DFT results

[HSE06-D3(BJ)//r2SCAN+rVV10 with a ωB97M-V cluster correction] hydrogen-terminated silicon (111) with one Si-H bond per top-layer atom, etch step (*Si)SiH2(OH) + H2O(g) → *SiH + SiH2(OH)2(g) (H2O breaking the last Si-Si back bond), in-plane cell area of 1.15 nm² (remark: not checked against measurements): adsorption energy E_ads before reaction (negative = exothermic) = -0.35 eV, reaction energy from separated reactants to separated products = -0.81 eV, relative energy of the adsorbed product state (separated reactants = 0) = -1.01 eV, E_des of the gaseous product = 0.20 eV
[RPBE//r2SCAN+rVV10] amorphous SiO2 with 4.1 OH per nm², etch step (*O)2Si(OH)2 + H3PO4(g) → (*O)Si(OH)2(OPO(OH)2) + *OH (H3PO4 breaking the Si-O back bond; once the site has reacted with 1 H2O), at the Si that starts bonded to O at 1.61, O at 1.63, O at 1.63 and O at 1.63 Å, whose 1.63 Å bond breaks, 1.45 nm² cell (remark: not checked against measurements; one patch of a glass that a learned potential made; one site of one small amorphous model; the surface is metastable, as it has a lower form): adsorption energy E_ads before reaction (negative = exothermic) = -0.37 eV, reaction energy ΔEr (product relative to isolated reactants) = 0.05 eV, reaction energy from separated reactants to product at the most favorable site found = -0.09 eV